First-principles data

crystal & system & method & minimum nonbonded C(ads)···S(surf) distance [Å] & maximum adsorption-induced C–O bond length change [Å] \\
\hline
CO2 adsorbed on a freestanding MoS2 monolayer with one S vacancy per 16 top-layer S sites & 0.72 intact molecules per nm² & r²SCAN+rVV10 & 3.45 & 0.002 \\